Simulation summary

Task: estimate the MS2 result for zinc blende HfC.
Answer: volume 15.8 Å^3/atom

Task: estimate the HSE06@PBE result for RbCl (P63/mmc).
Answer: calculated lowest direct band-gap energy E_dir 5.769 eV
Experimentally, RbCl (rocksalt, Fm-3m) has a band gap of 8.2 eV (80 K, direct, Γ15(3/2)-Γ1 interband threshold, optical absorption).

Task: estimate the GGA-PBE result for cubic Fe3PdN (#221).
Answer: theoretical density 8.325 g/cm^3, average nearest-neighbor distance ⟨d_NN⟩ 2.089 Å, a 3.858 Å and average of the 12 shortest interatomic distances from the Pd site 2.728 Å
Measurements on it find a = 3.866 Å (perovskite-like, M on 1a corner site).

Task: estimate the DFT-LDA result for monoclinic Te3Cl2 (#14) (remark: doubtful).
Answer: electron effective mass m* 1.26 m_0

Task: estimate the DFT-LDA result for monoclinic ordered Sn0.125Si0.875 (#6).
Answer: volume 21.0 Å^3/atom

Task: estimate the r2SCAN meta-GGA result for trigonal Ge2PbC3 (#156) (-1.5% uniaxial strain along [0001]).
Answer: D(E) averaged from about 0.2 eV below to about 0.2 eV above E_F 0.108 states/eV per atom, ΔE vs. the undeformed cell 2.592 meV per atom and σ (uniaxial, tension positive) -4.050 GPa

Q: What does HSE06 hybrid DFT give for rhombohedral PbCdSe2 (#166) (at 1 GPa)?
A: The calculated VBM–CBM gap is 0.94 eV.

Q: What does GGA-PBEsol give for tetragonal Hg2SnSe4 (#82)?
A: The formation energy from the elements is -0.26 eV per atom.